| crystal | symmetry | system | method | remark | surface energy per unit area [J m⁻²] |
|---|---|---|---|---|---|
| Co$_{5}$Te$_{6}$ | #148 | (10-11)-oriented surface, film thickness 16.2 Å | SG4 | doubtful: it includes the strain energy of another functional's geometry | 0.75 |
| Sc2CoSiGe | C2/m | (010) surface, 5.9 Å film | GAM | doubtful: it includes the strain energy of another functional's geometry | 2.02 |
| GeSi$_{3}$C | #166 | (11-20)-oriented surface, film thickness 3.6 Å | DFT (r2SCAN) | - | 0.92 |
| MgCa$_{2}$O$_{3}$ | #71 | (001)-oriented surface, film thickness 9.8 Å | DFT (r2SCAN) | - | 1.59 |
| Mg2Rh2Al | P4/mbm | (100) surface, 6.3 Å film | r²SCAN+rVV10 | doubtful: it includes the strain energy of another functional's geometry | 2.10 |
| RuCrNb$_{2}$N$_{2}$ | #99 | (110)-oriented surface, film thickness 8.5 Å | DFT-PBEsol | - | 1.99 |
| BiPtS | #198 | (001)-oriented surface, film thickness 6.3 Å | PET-MAD-S 1.6 (machine-learned potential) | - | 0.46 |
| Al$_{3}$FeZr$_{3}$Si$_{2}$ | #189 | (10-10)-oriented surface, film thickness 5.7 Å | hybrid DFT (HSE06) | doubtful: it includes the strain energy of another functional's geometry | 1.68 |
| Ni$_{3}$Pt$_{2}$Fe$_{2}$ | #139 | (001)-oriented surface, film thickness 12.4 Å | BEEF-vdW | doubtful: it includes the strain energy of another functional's geometry | 2.48 |
| AlCu$_{2}$Y$_{3}$ | #123 | (110)-oriented surface, film thickness 9.7 Å | DFT-PBEsol | - | 1.21 |
| Zn$_{2}$HfMg | #225 | (110)-oriented surface, film thickness 6.9 Å | DFT-PBEsol | - | 1.43 |
| Bi$_{2}$AsTe | #166 | (10-10)-oriented surface, film thickness 5.2 Å | r²SCAN+SOC | doubtful: it includes the strain energy of another functional's geometry | 0.24 |
| InHfSc$_{2}$ | #123 | (110)-oriented surface, film thickness 6.9 Å | DFT (LDA) | doubtful: it includes the strain energy of another functional's geometry | 1.50 |
| SnCuAg$_{2}$Se$_{4}$ | #82 | (100)-oriented surface, film thickness 11.7 Å | r²SCAN+D3(BJ) | doubtful: it includes the strain energy of another functional's geometry | 0.65 |
| FeVSb | #194 | (11-20)-oriented surface, film thickness 4.3 Å | DFT-PBEsol | doubtful | 0.92 |
| Ir$_{3}$Hf$_{2}$Y$_{2}$ | #166 | (10-11)-oriented surface, film thickness 7.8 Å | hybrid DFT (HSE06) | doubtful: it includes the strain energy of another functional's geometry | 1.98 |
| PbLa | #141 | (001)-oriented surface, film thickness 5.5 Å | PET-OMat-S (machine-learned potential) | - | 0.45 |
| In$_{2}$Co | #70 | (010)-oriented surface, film thickness 4.7 Å | PET-OMat-S (machine-learned potential) | - | 0.77 |
| InAg$_{2}$Se$_{2}$S | #9 | (010)-oriented surface, film thickness 18.7 Å | DFT (LDA) | doubtful: it includes the strain energy of another functional's geometry | 0.57 |
| HfSc$_{3}$C$_{2}$Sb$_{2}$ | #156 | (11-20)-oriented surface, film thickness 5.1 Å | hybrid DFT (HSE06) | doubtful: it includes the strain energy of another functional's geometry | 1.64 |
| IrSc$_{6}$As$_{2}$ | #189 | (10-10)-oriented surface, film thickness 6.3 Å | HSE12s | doubtful: it includes the strain energy of another functional's geometry | 0.91 |
| In$_{4}$Cu$_{2}$Sr$_{3}$ | #12 | (110)-oriented surface, film thickness 12.9 Å | hybrid DFT (HSE06) | doubtful: it includes the strain energy of another functional's geometry | 0.75 |
| MgIrRhAl | F-43m | (110) surface, 10.7 Å film | DFT (r2SCAN) | - | 2.13 |
| PbCaBa | #129 | (101)-oriented surface, film thickness 13.3 Å | DFT (r2SCAN) | - | 0.83 |
| Ti3Sb | Pm-3m | (111) surface, 7.1 Å film | DFT-PBEsol | - | 1.49 |
| Ti4Ru5Sn | P4/mmm | (101) surface, 9.0 Å film | vdW-DF3-opt1 | doubtful: it includes the strain energy of another functional's geometry | 2.91 |
| Cu2HgSnS4 | Pmn21 | (010) surface, 13.4 Å film | DFT-PBEsol | - | 0.51 |
| Rh$_{2}$MgSi | #225 | (110)-oriented surface, film thickness 4.2 Å | hybrid DFT (HSE06) | doubtful: it includes the strain energy of another functional's geometry | 1.52 |
| Bi$_{4}$Rh | #125 | (110)-oriented surface, film thickness 13.3 Å | hybrid DFT (HSE06) | doubtful: it includes the strain energy of another functional's geometry | 0.46 |
| Ga$_{2}$In$_{3}$Mg$_{4}$ | #12 | (110)-oriented surface, film thickness 8.0 Å | DFT-PBEsol | doubtful: the cells may differ in a second way, such as a distortion that only some of them made, so their differences needn't come from the stated change | 0.68 |
| MnMg$_{2}$Se$_{3}$ | #44 | (100)-oriented surface, film thickness 8.4 Å | PET-OMat-S+D3(BJ) (machine-learned potential) | not the ground state | 0.64 |
| Sn$_{3}$GaSc$_{2}$ | #141 | (001)-oriented surface, film thickness 15.1 Å | hybrid DFT (HSE06) | doubtful: it includes the strain energy of another functional's geometry | 0.94 |